{"formula": "Sc2InGaO6", "sg": "P-3m1", "case": "+1.6% biaxial strain in the (0001) plane, other dimensions held", "xc": "rev-vdW-DF2", "average electron effective mass [m₀]": 0.29}
{"formula": "Al2AsSb", "sg": "P-4m2", "xc": "vdW-DF-cx", "average electron effective mass [m₀]": 0.13}
{"formula": "cadmium magnesium sulfide (Cd5Mg2S7)", "sg": "R3m", "xc": "DFT (PBEsol)", "average electron effective mass [m₀]": 0.16}
{"formula": "WMoSeTe3", "sg": "P3m1", "case": "+1% biaxial strain in the (0001) plane, other dimensions held", "xc": "DFT (LDA)", "average electron effective mass [m₀]": 0.79}